DFT results

cubic Co7Mn (space group Fm-3m, no. 225), at 9 GPa by WC => density of states within about 0.2 eV of the Fermi level 1.590 states/eV per atom, spin polarisation near the Fermi level 3.40 %, largest spin moment on one atom 1.571 μB